DFT results

## PdSe2 [P63/mmc], at 3 GPa
PBEsol results
density of states within about 0.2 eV of the Fermi level: 0.560 states/eV per atom
enthalpy relative to the octahedral (1T) structure: 267.0 meV/atom

## dyscrasite (Ag3Sb) [No. 25], +1.5% biaxial strain in the (001) plane
PBE results
density of states within about 0.2 eV of the Fermi level: 0.302 states/eV per atom
mean Fermi velocity: 9.256 10⁵ m/s